Calculated properties

| crystal | functional | remark | result |
|---|---|---|---|
| In0.375Ga0.625As0.875Sb0.125/Al0.75Ga0.25As0.3125Sb0.6875 heterojunction, (001) orientation, at the in-plane lattice constant of InP | HSE06 + spin-orbit coupling | - | CBO (Al0.75Ga0.25As0.3125Sb0.6875 relative to In0.375Ga0.625As0.875Sb0.125) 0.901 eV; VBO (In0.375Ga0.625As0.875Sb0.125 relative to Al0.75Ga0.25As0.3125Sb0.6875) -0.110 eV; calculated bandgap of In0.375Ga0.625As0.875Sb0.125 0.502 eV; calculated bandgap of Al0.75Ga0.25As0.3125Sb0.6875 1.29 eV |
| SiGe (3.125% Ge)/Ge heterojunction, (001) orientation, at the in-plane lattice constant of Si0.75Ge0.25 | HSE06 + spin-orbit coupling | - | CBO (Ge relative to Si0.96875Ge0.03125) 0.527 eV; VBO (Si0.96875Ge0.03125 relative to Ge) -0.914 eV; calculated bandgap of Si0.96875Ge0.03125 0.970 eV; calculated bandgap of Ge 0.583 eV |
| InGaSb (62.5% In)/AlSb heterojunction, (001) orientation, at the in-plane lattice constant of In0.25Al0.75Sb | HSE06 + spin-orbit coupling | - | CBO (AlSb relative to In0.625Ga0.375Sb) 0.711 eV; VBO (In0.625Ga0.375Sb relative to AlSb) 0.483 eV; calculated bandgap of In0.625Ga0.375Sb 0.177 eV; calculated bandgap of AlSb 1.37 eV |
| Ge/Si0.3125Ge0.59375Sn0.09375 heterojunction, (001) orientation, at the in-plane lattice constant of Ge | HSE06 + spin-orbit coupling | - | CBO (Si0.3125Ge0.59375Sn0.09375 relative to Ge) 0.0111 eV; VBO (Ge relative to Si0.3125Ge0.59375Sn0.09375) 0.111 eV; calculated bandgap of Ge 0.716 eV; calculated bandgap of Si0.3125Ge0.59375Sn0.09375 0.838 eV |
| ZnCdSe (31.25% Zn)/Zn0.25Mg0.75Se0.75Te0.25 heterojunction, (001) orientation, at the in-plane lattice constant of InP | HSE06 + spin-orbit coupling | - | CBO (Zn0.25Mg0.75Se0.75Te0.25 relative to Zn0.3125Cd0.6875Se) 0.929 eV; VBO (Zn0.3125Cd0.6875Se relative to Zn0.25Mg0.75Se0.75Te0.25) 0.123 eV; calculated bandgap of Zn0.3125Cd0.6875Se 1.56 eV; calculated bandgap of Zn0.25Mg0.75Se0.75Te0.25 2.61 eV |
| In0.8125Ga0.1875As/In0.1875Al0.75Ga0.0625As0.5Sb0.5 on In0.75Al0.25As(001) | HSE06 + spin-orbit coupling | - | CBO (In0.1875Al0.75Ga0.0625As0.5Sb0.5 relative to In0.8125Ga0.1875As) 1.18 eV; VBO (In0.8125Ga0.1875As relative to In0.1875Al0.75Ga0.0625As0.5Sb0.5) 0.00196 eV; calculated bandgap of In0.8125Ga0.1875As 0.406 eV; calculated bandgap of In0.1875Al0.75Ga0.0625As0.5Sb0.5 1.59 eV |
| AlAs0.75P0.25/MgS on GaAs(110) | HSE06 + spin-orbit coupling | this method failed a lab check: barrier for electrons | CBO (MgS relative to AlAs0.75P0.25) 0.297 eV |
| Si/SiGe (12.5% Ge) heterojunction, (001) orientation, at the in-plane lattice constant of Si0.75Ge0.25 | HSE06 + spin-orbit coupling | - | CBO (Si0.875Ge0.125 relative to Si) 0.0988 eV; VBO (Si relative to Si0.875Ge0.125) -0.0629 eV; calculated bandgap of Si 0.961 eV; calculated bandgap of Si0.875Ge0.125 0.997 eV |
| MgSe/InAlP (43.75% In) heterojunction, (110) orientation, at the in-plane lattice constant of In0.3125Ga0.6875As | HSE06 + spin-orbit coupling | this method failed a lab check: barrier for electrons | CBO (In0.4375Al0.5625P relative to MgSe) -0.201 eV |
| β-Al0.25Ga1.75O3/β-Al1.25Ga0.75O3 on β-Al0.5Ga1.5O3(010) | a dielectric-dependent hybrid + spin-orbit coupling | - | CBO (β-Al1.25Ga0.75O3 relative to β-Al0.25Ga1.75O3) 1.06 eV; calculated bandgap of β-Al0.25Ga1.75O3 5.38 eV; calculated bandgap of β-Al1.25Ga0.75O3 6.53 eV |
| InGaAs (56.25% In)/Al0.4375Ga0.5625P0.1875Sb0.8125 heterojunction, (001) orientation, at the in-plane lattice constant of InP | HSE06 + spin-orbit coupling | - | CBO (Al0.4375Ga0.5625P0.1875Sb0.8125 relative to In0.5625Ga0.4375As) 0.991 eV; VBO (In0.5625Ga0.4375As relative to Al0.4375Ga0.5625P0.1875Sb0.8125) -0.438 eV; calculated bandgap of In0.5625Ga0.4375As 0.601 eV; calculated bandgap of Al0.4375Ga0.5625P0.1875Sb0.8125 1.15 eV |
| Si0.1875Ge0.8125/Si0.9375Sn0.0625 on Si(001) | HSE06 + spin-orbit coupling | - | CBO (Si0.9375Sn0.0625 relative to Si0.1875Ge0.8125) -0.322 eV; VBO (Si0.1875Ge0.8125 relative to Si0.9375Sn0.0625) 0.597 eV; calculated bandgap of Si0.1875Ge0.8125 0.571 eV; calculated bandgap of Si0.9375Sn0.0625 0.846 eV |